First-principles data

Formula  Space group  Functional  Remark  Result
K2Sc2US6  C2/m  r2SCAN+rVV10  -  calculated direct gap Eg^dir 0.90 eV; calculated band gap in the presence of spin-orbit coupling 0.76 eV
C20H16N2O2  P-1  HSE06  -  calculated direct gap Eg^dir 3.20 eV; calculated band gap in the presence of spin-orbit coupling 2.99 eV
Rb4RuO5  C2  HSE06  -  calculated direct gap Eg^dir 2.66 eV
K2Ho2US6  C2/m  HSE06  4f levels left out  calculated direct gap Eg^dir 2.83 eV
MnGaPa2O8  C2/m  HSE06  -  calculated direct gap Eg^dir 3.53 eV; calculated band gap in the presence of spin-orbit coupling 3.33 eV
Rb3Ce3NpS8  R-3m  HSE06  -  calculated direct gap Eg^dir 2.44 eV
Nd2OsO5  I4/m  HSE06  4f levels left out  calculated direct gap Eg^dir 1.99 eV
LaBiCu2O2S2  P4mm  HSE06  -  calculated direct gap Eg^dir 1.44 eV; calculated band gap in the presence of spin-orbit coupling 1.15 eV; calculated direct band gap with SOC 1.18 eV
YbI2  P-3m1  HSE06  -  calculated direct gap Eg^dir 3.12 eV; calculated band gap in the presence of spin-orbit coupling 2.44 eV; calculated direct band gap with SOC 2.50 eV
Pb2YbSbO6  C2/m  HSE06  -  calculated direct gap Eg^dir 3.54 eV
RbNa2RhH6  P-3m1  HSE06  -  calculated direct gap Eg^dir 3.46 eV; calculated band gap in the presence of spin-orbit coupling 3.36 eV
ZrNiIrIn  F-43m  HSE06  -  calculated direct gap Eg^dir 1.03 eV
BaSrPdO4  I4mm  HSE06  -  calculated direct gap Eg^dir 0.19 eV; calculated band gap in the presence of spin-orbit coupling 0.18 eV; calculated direct band gap with SOC 0.29 eV
Ba2H3At  P-3m1  HSE06  -  calculated direct gap Eg^dir 3.38 eV; calculated band gap in the presence of spin-orbit coupling 3.08 eV; calculated direct band gap with SOC 3.36 eV
C12H9Cl4N2O2  P-1  HSE06  -  calculated direct gap Eg^dir 1.27 eV; calculated band gap in the presence of spin-orbit coupling 1.24 eV
TlCeS2Cl  P2_1/m  HSE06  -  calculated direct gap Eg^dir 1.97 eV; calculated band gap in the presence of spin-orbit coupling 1.61 eV; calculated direct band gap with SOC 1.82 eV